[PBEsol+DMFT] CoB2SnO6 (R-3), F on the O site, 1 of 18 replaced: maximum dynamically screened moment of a d shell in the paramagnetic state = 2.926 μB, largest instantaneous d-shell magnetic moment = 2.941 μB
[PBEsol+DMFT] wolframite nickel(II) tungstate, H on the O site (next to 1 Ni and 2 W), 6.25% H substitution (remark: not the ground state): maximum dynamically screened moment of a d shell in the paramagnetic state = 1.838 μB, largest instantaneous d-shell magnetic moment = 1.890 μB
[PBEsol+DMFT] chalcopyrite magnesium germanium diphosphide, Ni on the Ge site, 1 of 8 replaced: maximum dynamically screened moment of a d shell in the paramagnetic state = 0.156 μB, largest instantaneous d-shell magnetic moment = 0.931 μB
[PBEsol+DMFT] Mn2Hg5, thin (100)-oriented layer, thickness ~10 Å, Ag replacing the outermost Hg atoms: maximum dynamically screened moment of a d shell in the paramagnetic state = 3.803 μB, largest instantaneous d-shell magnetic moment = 3.864 μB
[PBEsol+DMFT] Co2Pt3 (I4/mmm): maximum dynamically screened moment of a d shell in the paramagnetic state = 1.305 μB, largest instantaneous d-shell magnetic moment = 1.803 μB, quasiparticle mass enhancement factor m*/mb = 2.640
[PBEsol+DMFT] InCrBF6 (P1): maximum dynamically screened moment of a d shell in the paramagnetic state = 3.890 μB, largest instantaneous d-shell magnetic moment = 3.921 μB
[PBEsol+DMFT] RhCoP (P4/nmm): maximum dynamically screened moment of a d shell in the paramagnetic state = 0.178 μB, largest instantaneous d-shell magnetic moment = 1.378 μB
[PBEsol+DMFT] LaNiSb (P63/mmc), (11-20) surface, 6.5 Å film: maximum dynamically screened moment of a d shell in the paramagnetic state = 0.079 μB, largest instantaneous d-shell magnetic moment = 0.987 μB